Formula & Symmetry & System & Functional & Remark & Result \\
\hline
Ga4AlP2As3 & Imm2 & (010)-plane biaxial strain: -2.4% & DFT-PBEsol & doubtful & absorption index k at 589 nm 0.347 \\
Sc6RuTe2 & P-62m & - & SCAN & doubtful: it includes the strain energy of another functional's geometry & ΔHf -0.81 eV per atom \\
SrMg4O5 & C2/m & (001)-plane biaxial strain: +3% & SCAN+rVV10 & - & calculated min. direct gap 4.066 eV \\
Sr3Ga2Cu2O5Se2 & I4/mmm & +1% [100] uniaxial strain & DFT-r2SCAN & - & calculated min. direct gap 0.208 eV \\